According to RPBE-D3//r2SCAN+rVV10, the SiH2I2/α-Al2O3(0001) adsorption system, bare surface (coverage 0.73 per nm², intact) (remark: not checked against measurements; at best metastable, as a reacted form is lower in r2SCAN+rVV10) has an adsorption energy (negative if bound) of -1.36 eV.
According to HSE06-D3//r2SCAN+rVV10, SiH2(NEt2)2 adsorbed on fluorinated monoclinic HfO2(-111), with 18.3 F per nm² (coverage 0.57 per nm², intact) (remark: not checked against measurements; the surface is metastable, as it has a lower form; a bond of the surface opens) has an adsorption energy (negative if bound) of -1.41 eV.